DFT results

We ran PBEsol on monoclinic Hf0.5Zr0.5O2 (P21/c) alloyed with Sc and W at 6.25% and 3.12% of the metal sites, respectively (stress-free, one quasi-random Zr15Hf14Sc2WO64 cell) and found that its εr^S (static, mean) is 20.0, its lowest principal static dielectric constant at constant strain is 16.2, its intermediate principal component of the static permittivity tensor (clamped) is 20.7 and its largest principal static dielectric constant at fixed strain is 22.9.
When the band of the Ge-Cl stretch of Cl bonded to Ge (one mode per cell) at the reacting site before the step H(g) + Cl* → HCl(g) (at a surface Ge atom next to Si) on Cl-capped (001) face of silicon with 2×1 periodicity (2.4 nm² cell) is calculated with PBEsol (remark: not checked against measurements), the IR intensity per cell with the field normal to the surface is 7.7 km/mol.
We ran r2SCAN+rVV10//rev-vdW-DF2 on the reaction Al(CH3)3* → Al(CH3)2* + CH3* on Al-terminated θ-CuAl2(001) precovered with 2.2 dmap per nm² (1.83 nm² cell, dmap: 1-dimethylamino-2-propoxide) (remark: the same calculation in rev-vdW-DF2 missed its lab check on clean surfaces' barriers; the surface itself rearranges; the layer rearranges into a higher form than its reference, and a lower one may exist; getting through the layer probably has a higher barrier; it binds differently on the clean surface; the clean surface's cell may differ in width) and found that its transition-state destabilisation relative to the clean surface, both energies referenced to the gas (positive = less stable) is 0.64 eV.
When SiF2CH3* → CH3* + SiF2* on Co/Si-terminated CoSi(100) is calculated with RPBE//rev-vdW-DF2, the ETS − EIS, with the adsorbed reactant as initial state is 0.88 eV.